DFT results

| compound | symmetry | system | theory | remark | result |
|---|---|---|---|---|---|
| the gas-phase reaction Mg(OSiMe3)2 → Mg(OSiMe3) + OSiMe3 | - | - | CCSD(T)//PBE0-D3(BJ) | not checked against measurements | bond dissociation enthalpy, ΔH_298 491.3 kJ mol⁻¹ |
| 4H-SiC | P63mc | Be on C's site, in its lowest form at each charge | HSE06 | the same atoms are lower as another defect; the spin is unsure; it may have changed its form; not checked against measurements | (0/-1) charge transition level above the VBM at +2% biaxial strain in the (001) plane 1.399 eV |
| F-loss channel forming NbOF⁻ in DEA to gaseous NbOF2 | - | - | ωB97M-V//ωB97X-D3(BJ) | not checked against measurements; a ground state's spin is unsure | reaction threshold energy from thermochemistry at 0 K 4.96 eV |
| Zn17La2 | R-3m | r2SCAN structure | r2SCAN with spin–orbit coupling + Boltzmann transport with a constant mean free path | the same calculation in r2SCAN missed its lab check | nH(295 K) from the magnitude of the mean Hall coefficient 2.08 ×10²² cm⁻³; Hall mobility μH at 295 K per nanometer of mean free path 1.38 cm²/(V s) |